At the r²SCAN+rVV10 level, a Ni dopant on a Zn site (site 2 of 2) in tetragonal GeMgRh4Zn2 [P4/mmm] (1 out of 8) shows a density of states within about 0.4 eV of the Fermi level of 0.369 states/eV per atom, a spin polarisation near the Fermi level of -11.95 %, a net spin moment of the cell of 1.822 μB and a largest spin moment on one atom of 1.081 μB.
According to vdW-DF, a neutral vacancy on the Co sublattice in tetragonal CoRhSi2Sr2 [P-4m2] (supercell of 24 atoms) has a density of states within about 0.4 eV of the Fermi level of 0.640 states/eV per atom.
At the r²SCAN+SOC level, tetragonal Au4RhY5 [P4/mmm] shows a density of states within about 0.4 eV of the Fermi level of 0.574 states/eV per atom.
At the TM level, a Pb dopant on a Ga site (11-fold site) in hexagonal Ga4Mg7 [P-6m2] (1 out of 12) shows a density of states within about 0.4 eV of the Fermi level of 0.325 states/eV per atom.
According to r²SCAN, monoclinic GeS4Sc6Sn [C2/m] has a density of states within about 0.4 eV of the Fermi level of 0.504 states/eV per atom and an energy of mixing from Sc3GeS2 and Sc3SnS2 in the P-3m1 structure of 28.55 meV/atom.
At the r²SCAN level, a neutral vacancy on the Ga sublattice in orthorhombic Au2GaSr5 [Fmmm] (supercell of 32 atoms) shows a density of states within about 0.4 eV of the Fermi level of 0.754 states/eV per atom.
At the r²SCAN level, a neutral vacancy on the Nb sublattice in cubic Al4NbZr [F-43m] (supercell of 24 atoms) shows a density of states within about 0.4 eV of the Fermi level of 0.505 states/eV per atom.
According to HSEsol, a Ba dopant on a La site in tetragonal Ga2LaSc [P4/mmm] (1 out of 8) has a density of states within about 0.4 eV of the Fermi level of 0.477 states/eV per atom.
According to HSE06, Au substituting for Cu (site 2 of 3) in TiCu3Zn4 [P4/mmm] (1 in 12) has a density of states within about 0.4 eV of the Fermi level of 0.383 states/eV per atom.
According to HSEsol, triclinic FeGa2La8 [P-1] has a density of states within about 0.4 eV of the Fermi level of 0.695 states/eV per atom.
At the SCAN+rVV10 level, tetragonal Pt9TaY2 [P4/mmm] shows a density of states within about 0.4 eV of the Fermi level of 0.368 states/eV per atom.
At the LDA level, trigonal GeSe23Ta12 [P31m] shows a density of states within about 0.4 eV of the Fermi level of 0.668 states/eV per atom.
According to PBEsol, a P dopant on a N site (site 1 of 2) in rhombohedral As2In5N3 [R-3m] (with 11.1% phosphorus) (remark: doubtful: the cells may differ in a second way, such as a distortion that only some of them made, so their differences needn't come from the stated change) has a density of states within about 0.4 eV of the Fermi level of 0.270 states/eV per atom.
At the WC level, orthorhombic AlB4CrFe2 [Pmmm] shows a density of states within about 0.4 eV of the Fermi level of 0.507 states/eV per atom, a spin polarisation near the Fermi level of 3.24 % and a largest spin moment on one atom of 1.290 μB.
According to rev-vdW-DF2, a neutral Ni-on-Cu antisite in Ni3CuAl4 [Pmmm] (32-atom cell) has a density of states within about 0.4 eV of the Fermi level of 0.353 states/eV per atom.
At the HSE12s level, a neutral Sb antisite on the Te site (site 1 of 2) in rhombohedral La8Sb3SnTe4 [R-3m] (supercell of 32 atoms) shows a density of states within about 0.4 eV of the Fermi level of 0.289 states/eV per atom.
According to PBEsol, hexagonal MgTi5 [P-6m2] has a density of states within about 0.4 eV of the Fermi level of 1.214 states/eV per atom.
According to r²SCAN, a neutral Cr antisite on the Pt site (site 2 of 4) in tetragonal CrNb2Pt9 [P4/mmm] (supercell of 24 atoms) has a density of states within about 0.4 eV of the Fermi level of 0.583 states/eV per atom, a spin polarisation near the Fermi level of 11.21 %, a net spin moment of the cell of 11.96 μB and a largest spin moment on one atom of 3.663 μB.
At the r²SCAN level, a neutral Zn vacancy in FeIr4ZnGa2 [P4/mmm] (32-atom cell) shows a density of states within about 0.4 eV of the Fermi level of 0.275 states/eV per atom, a spin polarisation near the Fermi level of 16.80 %, a net spin moment of the cell of 16.92 μB and a largest spin moment on one atom of 3.409 μB.
At the r²SCAN level, Ta substituting for Nb (next to 3 Hf, 3 Mo and 6 Nb) in Hf3Nb2Mo3C4 [P3m1] (16.7% Ta) shows a density of states within about 0.4 eV of the Fermi level of 0.674 states/eV per atom.
At the revTPSS level, a neutral Sb antisite on the In site (3-fold site) in trigonal AlInNSb [P3m1] (supercell of 32 atoms) shows a density of states within about 0.4 eV of the Fermi level of 0.194 states/eV per atom.
According to HSE06, a neutral Au vacancy (site 6 of 7) in MnAu14Ge [Amm2] (32-atom cell) has a density of states within about 0.4 eV of the Fermi level of 0.297 states/eV per atom, a spin polarisation near the Fermi level of -3.50 %, a net spin moment of the cell of 8.729 μB and a largest spin moment on one atom of 4.554 μB.
At the TASK level, Hf substituting for V (site 2 of 4) in ZrNb3V8 [P3m1] (1 in 24) shows a density of states within about 0.4 eV of the Fermi level of 1.087 states/eV per atom.
According to r²SCAN, a neutral vacancy on the Ta sublattice (site 1 of 2) in triclinic C6Ta3Ti2W [P-1] (supercell of 24 atoms) has a density of states within about 0.4 eV of the Fermi level of 0.261 states/eV per atom.